- V_O near the orthorhombic Hf0.5Zr0.5O2(100)/amorphous SiO2 interface, 3.0 Å into the amorphous SiO2 from interface 1, at a site bonded to 2 Si: DFT (r2SCAN) (remark: one site in one model; the same calculation in HSE06 missed its lab check) thermodynamic transition level (+2/0) with respect to the valence band maximum of orthorhombic Hf0.5Zr0.5O2 1.55 eV
- V_O near the orthorhombic Hf0.5Zr0.5O2(100)/amorphous Al2O3 interface, 0.0 Å into the amorphous Al2O3 from interface 1, at a site bonded to 2 Al + 1 Hf + 1 Zr: TASK (remark: one site in one model; the glass itself may hold the carrier; the same calculation in HSE06 missed its lab check) thermodynamic transition level (0/-1) with respect to the valence band maximum of orthorhombic Hf0.5Zr0.5O2 4.94 eV